Computed values

compound, system, method, remark, result
monoclinic P21/c HfO2 co-doped with Gd (12.5%) and Ta (12.5%) on the cation sublattice, "zero stress, one Hf24Gd4Ta4O64 special quasirandom structure (SQS)", r2SCAN, not checked against measurements, shortest edge of the pseudocubic cell 5.140 Å; middle edge of the pseudocubic cell 5.222 Å; longest edge of the pseudocubic cell 5.314 Å
gaseous Ga(allyl)⁻, "doublet, rearranged, anion of: (allyl)gallium", ωB97X-D3(BJ), more diffuse functions might bind the anion more; the ion is at best metastable, Hirshfeld charge on the Ga atom -0.44 e; Hirshfeld spin population on the Ga atom 0.84